compound	case	method	remark	result
iPrOH adsorbed on hydroxylated wurtzite ZnO(0001), with 5.6 bridging OH per nm²	intact molecule, surface coverage 0.92 nm^-2	rev-vdW-DF2//r2SCAN+rVV10	not checked against measurements; the slab has an unscreened polarization field; at best metastable, as a reacted form is lower in r2SCAN+rVV10; a bond of the surface opens	adsorption energy, negative when adsorption is favourable -1.11 eV
MoO2Cl2 adsorbed on Si-terminated Mo3Si(110) precovered with 17.7 Mo per nm²	cell cross-section 1.35 nm^2	rev-vdW-DF2	this method missed its lab check on clean surfaces; an adsorbed state may be short-lived; it may split as it lands	surface binding energy of the adsorbate, Eb (negative if bound) -7.37 eV
adsorbed Rh(CH2CHCH2)(CO)2 on Rh(111) with preadsorbed H at 9.9 atoms/nm²	cell cross-section 1.01 nm^2	RPBE//rev-vdW-DF2	the same calculation in rev-vdW-DF2 missed its lab check on clean surfaces	surface binding energy of the adsorbate, Eb (negative if bound) -1.31 eV; shift in adsorption energy vs. the clean surface (positive if weaker) 0.32 eV
ZrBr4 adsorbed on Al-terminated D023-ZrAl3(110)	-	r2SCAN+rVV10//rev-vdW-DF2	the same calculation in rev-vdW-DF2 missed its lab check	surface binding energy of the adsorbate, Eb (negative if bound) -2.67 eV; formation energy (reference species: Zr(s), HBr(g), H2(g)) -8.59 eV
MoOCl3 adsorbed on Mo(110) precovered with 10.7 NH per nm²	1.12 nm² cell	RPBE//rev-vdW-DF2	the same calculation in rev-vdW-DF2 missed its lab check on clean surfaces; the layer rearranges into a higher form than its reference, and a lower one may exist; it may split as it lands	surface binding energy of the adsorbate, Eb (negative if bound) -0.46 eV
Ta(NtBu)(NEt2)3 adsorbed on bare AlN(10-10)	intact molecule, surface coverage 0.59 nm^-2	rev-vdW-DF2//r2SCAN+rVV10	not checked against measurements; partly dissociated, with a bond stretched by over 18%	adsorption energy, negative when adsorption is favourable -4.08 eV
atomic Cl adsorbed on Si-terminated tetragonal WSi2(112) precovered with 7.2 N per nm²	1.24 nm² cell	optB88-vdW//rev-vdW-DF2	the same calculation in rev-vdW-DF2 missed its lab check on clean surfaces; the surface itself rearranges	surface binding energy of the adsorbate, Eb (negative if bound) -3.84 eV; shift in adsorption energy vs. the clean surface (positive if weaker) -0.04 eV
CF2 bound to hydroxylated monoclinic ZrO2(001), areal density of bridging OH 7.5/nm²	intact molecule, surface coverage 0.93 nm^-2	rev-vdW-DF2//r2SCAN+rVV10	not checked against measurements; at best metastable, as a reacted form is lower in r2SCAN+rVV10	adsorption energy, negative when adsorption is favourable -1.33 eV